Simulation summary

Calculations on Al(N(CH3)2)3* → Al(N(CH3)2)2* + N(CH3)2* on the Al/Co-terminated CoAl(110) surface with harmonic transition-state theory on optB88-vdW//rev-vdW-DF2 (remark: the same calculation in rev-vdW-DF2 missed its lab check on barriers; the program warned about an electronic state; the barrier may be far too high, as the path may not begin at the reactant's lowest pose) yield a log10 of the forward rate constant in s⁻¹ (200 °C) of 5.6, a log10 of the forward rate constant in s⁻¹ (300 °C) of 6.7, a log10 of the forward rate constant in s⁻¹ (400 °C) of 7.5, a log10 of the backward rate constant in s⁻¹ (300 °C, per site at unit coverages) of 7.3 and a log10 of the reaction probability per collision from the gas (300 °C) of 0.0.
Calculations on the reaction AlH3F* + RuOF3* → RuHOF3* + AlH2F* on Ru(0001) with harmonic transition-state theory on RPBE//rev-vdW-DF2 (remark: the path may rise further; only an estimate, as no saddle converged) yield a log10 of the forward rate constant in s⁻¹ (200 °C, per site at unit coverages) of 0.2, a log10 of the forward rate constant in s⁻¹ (300 °C, per site at unit coverages) of 2.4, a log10 of the forward rate constant in s⁻¹ (400 °C, per site at unit coverages) of 3.9 and a log10 of the backward rate constant in s⁻¹ (300 °C, per site at unit coverages) of 7.2.
Calculations on *MoO(NH)Cl2 → *MoO(HCl)NCl on β-Mo2N(001) (Mo/N termination) with harmonic transition-state theory on rev-vdW-DF2 (remark: this method missed its lab check on barriers) yield a log10 of the forward rate constant in s⁻¹ (200 °C) of -10.1, a log10 of the forward rate constant in s⁻¹ (300 °C) of -6.0 and a log10 of the forward rate constant in s⁻¹ (400 °C) of -3.1.
Calculations on the reaction HCHO* → HCO* + H* on Si-terminated hexagonal MoSi2(10-11) with harmonic transition-state theory on r2SCAN+rVV10//rev-vdW-DF2 (remark: the same calculation in rev-vdW-DF2 missed its lab check on barriers) yield a log10 of the forward rate constant in s⁻¹ (200 °C) of 2.6, a log10 of the forward rate constant in s⁻¹ (300 °C) of 4.4, a log10 of the forward rate constant in s⁻¹ (400 °C) of 5.7, a log10 of the backward rate constant in s⁻¹ (300 °C, per site at unit coverages) of 5.2 and a log10 of the reaction probability per collision from the gas (300 °C) of 0.0.
With harmonic transition-state theory on RPBE//rev-vdW-DF2, we obtain for the elementary step CH3CH2OH* + * → CH2CH2OH* + H* on Mo(110) a log10 of the forward rate constant in s⁻¹ (200 °C) of 4.0, a log10 of the forward rate constant in s⁻¹ (300 °C) of 5.4, a log10 of the forward rate constant in s⁻¹ (400 °C) of 6.4, a log10 of the backward rate constant in s⁻¹ (300 °C, per site at unit coverages) of 3.7 and a log10 of the reaction probability per collision from the gas (300 °C) of -10.5.
Calculations on the elementary step SiH2Cl2* + * → SiH2Cl* + Cl* on W(110) with harmonic transition-state theory on RPBE//rev-vdW-DF2 (remark: it probably has a faster way to split) yield a log10 of the forward rate constant in s⁻¹ (200 °C) of 12.4, a log10 of the forward rate constant in s⁻¹ (300 °C) of 12.5, a log10 of the forward rate constant in s⁻¹ (400 °C) of 12.5, a log10 of the backward rate constant in s⁻¹ (300 °C, per site at unit coverages) of 6.0 and a log10 of the reaction probability per collision from the gas (300 °C) of 0.0.
Calculations on CH2CHCH2* → CH2CCH2* + H* on the Al-terminated θ-CuAl2(001) surface with harmonic transition-state theory on rev-vdW-DF2 (remark: this method missed its lab check on barriers) yield a log10 of the forward rate constant in s⁻¹ (200 °C) of 0.3, a log10 of the forward rate constant in s⁻¹ (300 °C) of 2.6, a log10 of the forward rate constant in s⁻¹ (400 °C) of 4.2 and a log10 of the backward rate constant in s⁻¹ (300 °C, per site at unit coverages) of 4.5.
Calculations on the loss of one H atom from adsorbed HCOOH to the Rh(111) surface, leaving HCOO* and H*, at a carbon precoverage of 4.0 atoms per nm² (A = 1.01 nm²) with harmonic transition-state theory on r2SCAN+rVV10//rev-vdW-DF2 (remark: the same calculation in rev-vdW-DF2 missed its lab check on clean surfaces' barriers; the slab's lower magnetic state isn't used) yield a log10 of the forward rate constant in s⁻¹ (200 °C) of 7.1, a log10 of the forward rate constant in s⁻¹ (300 °C) of 8.0, a log10 of the forward rate constant in s⁻¹ (400 °C) of 8.8 and a log10 of the backward rate constant in s⁻¹ (300 °C, per site at unit coverages) of 5.1.
With harmonic transition-state theory on optB88-vdW//rev-vdW-DF2, we obtain for Ta(NH)F5* isomerization to Ta(HF)NF4* on ε-TaN(10-11) (N termination) (remark: the same calculation in rev-vdW-DF2 missed its lab check on barriers; a lower path, on which other bonds change too, may exist; the barrier may be far too high, as the path may not begin at the reactant's lowest pose; only an estimate, as no saddle converged) a log10 of the forward rate constant in s⁻¹ (200 °C) of -8.2, a log10 of the forward rate constant in s⁻¹ (300 °C) of -4.4, a log10 of the forward rate constant in s⁻¹ (400 °C) of -1.6 and a log10 of the backward rate constant in s⁻¹ (300 °C) of 8.0.
With harmonic transition-state theory on r2SCAN+rVV10//rev-vdW-DF2, we obtain for CCCCC* dissociation into CCCC* and C* on the Si-terminated IrSi(011) surface (lattice parameters b < a < c) (remark: the same calculation in rev-vdW-DF2 missed its lab check on barriers) a log10 of the forward rate constant in s⁻¹ (200 °C) of -5.3, a log10 of the forward rate constant in s⁻¹ (300 °C) of -2.0, a log10 of the forward rate constant in s⁻¹ (400 °C) of 0.3 and a log10 of the backward rate constant in s⁻¹ (300 °C, per site at unit coverages) of 5.0.
Calculations on the reaction cyclo[C(CH2CH3)CH2CH2CH2CH2]* → cyclo[C(CH2CH3)CH2CH2CH2CH]* + H* on Co(0001) with harmonic transition-state theory on r2SCAN+rVV10//rev-vdW-DF2 (remark: the same calculation in rev-vdW-DF2 missed its lab check on barriers) yield a log10 of the forward rate constant in s⁻¹ (200 °C) of 13.0, a log10 of the forward rate constant in s⁻¹ (300 °C) of 13.0, a log10 of the forward rate constant in s⁻¹ (400 °C) of 13.0 and a log10 of the backward rate constant in s⁻¹ (300 °C, per site at unit coverages) of 4.0.
Calculations on the reaction CH3OH* + F* → CH3O* + HF* on Ir(111) precovered with 11.6 F per nm² (A = 1.03 nm²) with harmonic transition-state theory on rev-vdW-DF2 (remark: this method missed its lab check on clean surfaces' barriers; only an estimate, as no saddle converged; may be too fast, as any rise to the separated fragments isn't counted) yield a log10 of the forward rate constant in s⁻¹ (200 °C, per site at unit coverages) of 8.9, a log10 of the forward rate constant in s⁻¹ (300 °C, per site at unit coverages) of 9.7 and a log10 of the forward rate constant in s⁻¹ (400 °C, per site at unit coverages) of 10.2.
With harmonic transition-state theory on rev-vdW-DF2, we obtain for *CHC → *C2 + *H on TaSi2(10-12) (Si-terminated) (remark: this method missed its lab check on barriers) a log10 of the forward rate constant in s⁻¹ (200 °C) of -3.2, a log10 of the forward rate constant in s⁻¹ (300 °C) of -0.3, a log10 of the forward rate constant in s⁻¹ (400 °C) of 1.8 and a log10 of the backward rate constant in s⁻¹ (300 °C, per site at unit coverages) of 5.3.
Calculations on the loss of SiH from adsorbed cyclo[CH(SiH)CHCHCHCH] to give Cp(ads) and SiH(ads) on C49-TiSi2(021) terminated by silicon (cell setting a < c < b) with harmonic transition-state theory on rev-vdW-DF2 (remark: this method missed its lab check on barriers) yield a log10 of the forward rate constant in s⁻¹ (200 °C) of 8.1, a log10 of the forward rate constant in s⁻¹ (300 °C) of 9.2, a log10 of the forward rate constant in s⁻¹ (400 °C) of 10.0 and a log10 of the backward rate constant in s⁻¹ (300 °C, per site at unit coverages) of 8.1.
With harmonic transition-state theory on optB88-vdW//rev-vdW-DF2, we obtain for the reaction Ti(N(CH3)2)2(NH)* → Ti(N(CH3)2)2* + NH* on N/Ti-terminated TiN(100) (remark: the same calculation in rev-vdW-DF2 missed its lab check on barriers) a log10 of the forward rate constant in s⁻¹ (200 °C) of -14.4, a log10 of the forward rate constant in s⁻¹ (300 °C) of -9.7, a log10 of the forward rate constant in s⁻¹ (400 °C) of -6.4 and a log10 of the backward rate constant in s⁻¹ (300 °C, per site at unit coverages) of 6.8.
Calculations on the formation of CH2* and adsorbed atomic carbon from CH2C* on Ru/Si-terminated RuSi(110) (structure type CsCl) with harmonic transition-state theory on RPBE//rev-vdW-DF2 yield a log10 of the forward rate constant in s⁻¹ (200 °C) of -10.7, a log10 of the forward rate constant in s⁻¹ (300 °C) of -6.5, a log10 of the forward rate constant in s⁻¹ (400 °C) of -3.6 and a log10 of the backward rate constant in s⁻¹ (300 °C, per site at unit coverages) of 6.6.
With harmonic transition-state theory on optB88-vdW//rev-vdW-DF2, we obtain for the reaction HCN* → CN* + H* on Al/Rh-terminated RhAl(110) (remark: the same calculation in rev-vdW-DF2 missed its lab check on barriers) a log10 of the forward rate constant in s⁻¹ (200 °C) of 6.5, a log10 of the forward rate constant in s⁻¹ (300 °C) of 7.9, a log10 of the forward rate constant in s⁻¹ (400 °C) of 8.9, a log10 of the backward rate constant in s⁻¹ (300 °C, per site at unit coverages) of 4.6 and a log10 of the reaction probability per collision from the gas (300 °C) of 0.0.
Calculations on cyclo[C(CCH3)CCHCHCH]* → cyclo[C(CCH3)CCCHCH]* + H* on Ni/Si-terminated NiSi(111) with harmonic transition-state theory on rev-vdW-DF2 (remark: this method missed its lab check on barriers) yield a log10 of the forward rate constant in s⁻¹ (200 °C) of 6.3, a log10 of the forward rate constant in s⁻¹ (300 °C) of 7.5, a log10 of the forward rate constant in s⁻¹ (400 °C) of 8.3 and a log10 of the backward rate constant in s⁻¹ (300 °C, per site at unit coverages) of 2.3.
With harmonic transition-state theory on RPBE//rev-vdW-DF2, we obtain for the reaction CH3CH2C* → CH3CHC* + H* on Si-terminated Mo3Si(110) a log10 of the forward rate constant in s⁻¹ (200 °C) of 6.5, a log10 of the forward rate constant in s⁻¹ (300 °C) of 7.5, a log10 of the forward rate constant in s⁻¹ (400 °C) of 8.2 and a log10 of the backward rate constant in s⁻¹ (300 °C, per site at unit coverages) of 10.9.
With harmonic transition-state theory on optB88-vdW//rev-vdW-DF2, we obtain for the reaction SiF2I* → SiF2* + I* on Si-terminated MnP-type RhSi(011) (axes b < a < c) (remark: the same calculation in rev-vdW-DF2 missed its lab check on barriers; the saddle has no imaginary mode on a rigid slab) a log10 of the forward rate constant in s⁻¹ (200 °C) of 12.1, a log10 of the forward rate constant in s⁻¹ (300 °C) of 12.1, a log10 of the forward rate constant in s⁻¹ (400 °C) of 12.2 and a log10 of the backward rate constant in s⁻¹ (300 °C, per site at unit coverages) of 8.5.
Calculations on the reaction AlClF2* → AlClF* + F* on Al-terminated RuAl(100) with harmonic transition-state theory on r2SCAN+rVV10//rev-vdW-DF2 (remark: the same calculation in rev-vdW-DF2 missed its lab check on barriers) yield a log10 of the forward rate constant in s⁻¹ (200 °C) of -1.1, a log10 of the forward rate constant in s⁻¹ (300 °C) of 1.4, a log10 of the forward rate constant in s⁻¹ (400 °C) of 3.1, a log10 of the backward rate constant in s⁻¹ (300 °C, per site at unit coverages) of 10.7 and a log10 of the reaction probability per collision from the gas (300 °C) of 0.0.
With harmonic transition-state theory on rev-vdW-DF2, we obtain for the reaction TiI4* + AlH2* → AlH2I* + TiI3* on Al-terminated γ-TiAl(110) (remark: this method missed its lab check on barriers; an adsorbed state has a lower form, perhaps behind a barrier; the path may rise further; only an estimate, as no saddle converged) a log10 of the forward rate constant in s⁻¹ (200 °C, per site at unit coverages) of 12.3, a log10 of the forward rate constant in s⁻¹ (300 °C, per site at unit coverages) of 12.3 and a log10 of the forward rate constant in s⁻¹ (400 °C, per site at unit coverages) of 12.3.
With harmonic transition-state theory on RPBE//rev-vdW-DF2, we obtain for amidinate ligand transfer to the Al/Sc-terminated Al3Sc(111) surface (AlH2(Me-amd)* → AlH2* + Me-amd*) (Me-amd: N,N'-dimethylacetamidinate) (remark: DFT didn't follow the whole path; the reactant is unbound in this method, so this means little) a log10 of the forward rate constant in s⁻¹ (200 °C) of 13.0, a log10 of the forward rate constant in s⁻¹ (300 °C) of 13.1 and a log10 of the forward rate constant in s⁻¹ (400 °C) of 13.1.